Calculated properties

Task: estimate the r2SCAN result for La<sub>8</sub>NiIn<sub>3</sub> [No. 186].
Answer: 5d orbital population per La atom (occupied states) 2.2, barycentre of the filled part of the La 5d band referenced to the Fermi energy -1.49 eV, 4f orbital population per La atom (occupied states) 0.1, barycentre of the filled part of the La 4f band referenced to the Fermi energy -1.14 eV, 3d orbital population per Ni atom (occupied states) 8.8 and barycentre of the filled part of the Ni 3d band referenced to the Fermi energy -2.23 eV

Task: estimate the r2SCAN result for RhSbAs [No. 14].
Answer: heat of formation -0.56 eV/atom

Q: What does r2SCAN give for Li<sub>4</sub>Pd<sub>3</sub>Si [No. 155]?
A: The heat of formation is -0.54 eV/atom.

Q: What does r2SCAN give for Li4P2O8·4H2O [P21/c]?
A: The mean atomic volume is 9.3 A^3/atom.

Task: estimate the r2SCAN result for CaLaAl [No. 194].
Answer: bulk modulus K 40 GPa

Task: estimate the r2SCAN result for Ba<sub>2</sub>AuZn [No. 123].
Answer: DOS at E<sub>F</sub> with SOC 1.03 per eV per atom

Q: What does r2SCAN give for CuAlOSe [P4/nmm]?
A: The EFG asymmetry (O) is 0.00, the O quadrupolar coupling constant C<sub>Q</sub> (absolute value) is 0.598 MHz, the highest nuclear quadrupole resonance frequency of oxygen is 0.179 MHz, the V<sub>zz</sub> at the Se nucleus is 12.8 ×10²¹ V/m² and the EFG asymmetry (Se) is 0.00.

Task: estimate the r2SCAN result for Cr3Rh2Ir3 [Immm].
Answer: plasma frequency 4.41 eV, v<sub>F</sub>,rms 3.86 ×10⁵ m/s, bulk resistivity × electron mean free path 10.7 ×10⁻¹⁶ Ω m², minimum unscreened plasma frequency 3.55 eV, max. plasma freq. 4.79 eV and ρ<sub>0λ</sub> along the best axis 9.07 ×10⁻¹⁶ Ω m²

Q: What does r²SCAN+rVV10 give for CuMn<sub>5</sub>Te<sub>8</sub> [No. 216]?
A: The plasma frequency is 2.80 eV, the v<sub>F</sub>,rms is 4.62 ×10⁵ m/s, the bulk resistivity × electron mean free path is 30.5 ×10⁻¹⁶ Ω m² and the current spin polarisation P is 100 %.

Q: What does r2SCAN give for TiMnFeGe [F-43m]?
A: The interband contribution to ε<sub>2</sub> at 0.5 eV is 36, the interband contribution to ε<sub>2</sub> at 0.75 eV is 37, the interband contribution to ε<sub>2</sub> at 1 eV is 24, the interband contribution to ε<sub>2</sub> at 1.25 eV is 17, the interband contribution to ε<sub>2</sub> at 1.5 eV is 18 and the interband contribution to ε<sub>2</sub> at 2 eV is 27.

Task: estimate the r²SCAN+rVV10 shifted to the HSE06 gap result for BiMnSe<sub>2</sub>Br [No. 62].
Answer: refractive index along the a axis at 589 nm 3.25, refractive index n<sub>b</sub> at 589 nm 3.65 and index of refraction along c at a wavelength of 589 nm 3.47

Task: estimate the r²SCAN+U result for KAg2CeI6 [R-3].
Answer: nearest-neighbour bond length d(Ag–I) 2.78 angstrom, nearest-neighbour bond length d(Ce–I) 3.16 angstrom and nearest-neighbour bond length d(K–I) 3.49 angstrom

Q: What does r2SCAN give for Tl2Sr3O6 [Pbam]?
A: The average atomic basin volume of thallium from Bader analysis is 17.3 Å^3, the average atomic basin volume of strontium from Bader analysis is 16.7 Å^3 and the average atomic basin volume of oxygen from Bader analysis is 15.3 Å^3.

Q: What does r²SCAN+U give for MgMn3O(PO4)3 [P21/m]?
A: The mean net atomic charge of Mg from Bader analysis is 1.80 e, the mean net atomic charge of Mn from Bader analysis is 1.91 e, the mean net atomic charge of P from Bader analysis is 3.89 e and the mean net atomic charge of O from Bader analysis is -1.48 e.

Task: estimate the r2SCAN result for Na6CoS4 [P63mc].
Answer: ab-plane effective electron mass 5.5 mₑ and effective mass of electrons along the crystallographic c axis 7.8 mₑ

Q: What does HSE06 give for K4Er3TmTe8 [R-3m] (remark: 4f levels left out)?
A: The theoretical fundamental gap including spin–orbit effects is 1.64 eV.